Simulation summary

According to r2SCAN-D4//ωB97X-D3(BJ), the gas-phase dissociative ionization e⁻ + Ru(EtCp)Et(CO) → Ru(EtCp)Et + CO⁺ + 2 e⁻ (remark: not checked against measurements) has a 0 K thermochemical limit for the reaction of 16.39 eV. At the r2SCAN with semicore states level, a Ga atom (bonded to 4 O at 1.82 to 1.88 Å) in amorphous mixed oxide of indium, gallium and zinc in the atomic proportions 1:3:2 (quenched structure 3, no defects) (remark: such values missed their lab check; a learned potential made the glass) shows a quadrupole interaction constant C_Q of the ⁷¹Ga nucleus of 25.4 MHz. At the rev-vdW-DF2//r2SCAN+rVV10 level, the etch step (*Si)2(*SiH)SiH + H(g) → (*Si)2SiH2 + *SiH (H• breaking the Si-Si dimer bond; doped with As; As in place of a subsurface Si, two bonds from the site) on Si(100)-(2×1):H with one H on each dimer atom (1.18 nm² slab cell) (remark: not checked against measurements) shows a reaction energy relative to the separated reactants of -2.02 eV and a product energy relative to the isolated reactants, at the most favourable site found of -2.11 eV. At the LAK ΔSCF on r2SCAN geometries level, a Ga atom (with a share of the trapped electrons; neighbours O at 1.84, 1.86 and 1.94 Å; nearest metal Ga at 2.47 Å; 2.68 Å from the defect) at an O vacancy holding one H (charge -1; as H on metal; the missing O was bonded to 1 In, 1 Ga and 2 Zn; nearest metals In at 1.8 Å, Zn at 2.0 Å, Zn at 2.3 Å, Ga at 2.7 Å and Ga at 3.5 Å) in amorphous mixed oxide of indium, gallium and zinc in the atomic proportions 2:1:1 (remark: not checked against measurements; a learned potential made the glass; it may ionize in a larger cell; metals trap two of the electrons, and in HSE06 such forms are almost never as stable as charge +1; without the cell's charged background, about 0.2 eV higher per unit of positive charge) shows a Ga 2p chemical shift in binding energy, referenced to the average of all Ga sites in the defect-free film of -0.83 eV. According to PBEsol with a finer k-mesh on r2SCAN+rVV10 geometries, a polar orthorhombic Hf0.5Zr0.5O2(001) thin film (space group Pca2_1) with cobalt-terminated CoSi2(001) top and bottom electrodes shorted together (8 cation planes thick, ordered alloy, fluorite-type CoSi2 strained to fit the film, abrupt single-domain model, polarization counted from cubic fluorite, polarized from bottom to top, with one O vacancy in the outermost layer at the top interface, one per 53 Å², neutral cell) (remark: not checked against measurements; the electrode is strained by up to 5.1%) has an uncorrected E_form per vacancy with μ set by O2 at 0 K of 4.71 eV. At the scalar-relativistic r2SCAN level, an isolated pair of neutral C and Ge atoms (lowest electronic state found) shows an E_HOMO at R = 0.9 Å of -8.23 eV, an E_HOMO at R = 1 Å of -8.35 eV, an E_HOMO at R = 1.1 Å of -7.97 eV, an E_HOMO at R = 1.2 Å of -7.54 eV, an E_HOMO at R = 1.3 Å of -7.17 eV and an E_HOMO at R = 1.4 Å of -6.82 eV. According to scalar-relativistic r2SCAN, an isolated system of one neutral calcium atom and one neutral nickel atom (lowest-lying state found, rV(r)/(Z_1Z_2) in atomic units) (remark: not checked against measurements) has a screening function Φ(R = 0.5 Å) of 0.0649, a screening function Φ(R = 0.6 Å) of 0.0405, a screening function Φ(R = 0.7 Å) of 0.0255, a screening function Φ(R = 0.8 Å) of 0.0167, a screening function Φ(R = 0.9 Å) of 0.0112 and a screening function Φ(R = 1 Å) of 0.00757. At the LAK ΔSCF on r2SCAN geometries level, an In atom (with a share of the trapped electrons; neighbours O at 2.11, 2.12, 2.17 and 2.19 Å; nearest metal Ga at 2.91 Å; 2.16 Å from the defect) at an O vacancy (charge 0; the missing O was bonded to 2 In and 1 Ga; nearest metals Ga at 1.6 Å, In at 2.2 Å, In at 2.6 Å, Ga at 3.0 Å and In at 3.6 Å) in amorphous In-Ga oxide (In:Ga = 3:1) (remark: not checked against measurements; a learned potential made the glass) shows an In 3d chemical shift in binding energy, referenced to the average of all In sites in the defect-free film of -0.44 eV. At the PBEsol + defect scattering theory level, interstitial P in Cu (Fm-3m, cubic) (remark: a host atom left its site as it relaxed) shows a residual resistivity per atomic percent in the dilute limit of 9.13 μΩ cm per at.%. At the r2SCAN+rVV10 level, H2 adsorbed on a full inhibitor layer of acetylacetone (enol) (bound by Hacac + OH* → C5H7O2* + H2O; 3.1 per nm²) on amorphous Ta2O5 with 4.7×10¹⁴ OH/cm² (in-plane cell area 1.27 nm²) (remark: one patch of a glass that a learned potential made; the slab has a lower form) shows a minimum H(molecule)–O(surface) distance of 2.76 Å and a net Bader charge of the adsorbed molecule of 0.00 e. At the G₀W₀@r2SCAN + r2SCAN relaxation energies level, interstitial Si in cubic Sc2O3 (remark: a lower state may be missing; the host's gap may be too narrow; not converged with the cell's size; not checked against measurements) shows a (+2/0) defect level above the top of the valence band of 4.88 eV. At the r2SCAN+rVV10//rev-vdW-DF2 level, a (110)-oriented surface of Al3Ti (I4/mmm, tetragonal) (outer planes as cut: Al2/AlTi/Al2/AlTi at depths of 0.0/1.4/2.7/4.1 Å, axes: 3.8 × 3.8 × 8.6 Å) (remark: not checked against measurements) shows a surface energy σ (at mid-range chemical potentials) of 1.59 J/m². At the rev-vdW-DF2 level, adsorbed NH3 on Mo(110) with preadsorbed N(CH3)2 at 4.5 per nm² (slab cell with a surface area of 1.12 nm²) (remark: the layer rearranges into a higher form than its reference, and a lower one may exist) shows a shortest adsorbate-to-substrate N–Mo bond distance of 2.31 Å and a maximum N–H bond distance in the adsorbate of 1.03 Å. At the RPBE//rev-vdW-DF2 level, the TiCl adsorbate on the N/Ti-terminated TiN(100) facet (remark: the same calculation in rev-vdW-DF2 missed its lab check) shows an energy of formation from Ti(s), HCl(g) and H2(g) of -0.10 eV. At the PBEsol on r2SCAN+rVV10 geometries level, a free-standing (111) film of 3 cation layers cut from monoclinic (P21/c) Hf0.5Zr0.5O2 (Hf and Zr in alternate planes, with 4 × (O replaced by 2 F) on each face per 49 Å² cell) (remark: not checked against measurements) shows a surface energy σ (mean of both faces, relative to the crystal and free HF and H2O at 0 K) of -0.71 J/m², a total energy referenced to the monoclinic (P21/c) bulk crystal and isolated HF and H2O at T = 0 K of -364.5 meV per cation, a reaction energy relative to the bare film per O replaced by 2 F, consuming HF and releasing H2O (negative if favorable) of -1.558 eV and a magnitude of the vacuum-level offset between the two faces of 0.03 eV. At the harmonic transition-state theory on r2SCAN+rVV10//rev-vdW-DF2 level, the H-transfer step from adsorbed RuH2(PF3)2 to the Ru(0001) surface, RuH2(PF3)2* → RuH(PF3)2* + H* (remark: the same calculation in rev-vdW-DF2 missed its lab check on barriers; a bond is so stretched that an adsorbate may be little more than its pieces; a ligand is bound by another atom than usual) shows a log10 of the site-normalized backward rate constant in s⁻¹ at unit coverages, 300 °C of 10.7.